When Ba2 Ca1 O12 Sr1 Zr4 (space group I4/mmm, #139) is calculated with rigid-ion Morse (force field) (remark: doubtful: the cell and its end members may not have kept one structure), the energy of mixing from BaSrZr2O6 and BaCaZr2O6 in the P4/mmm structure is 0.404 meV/atom.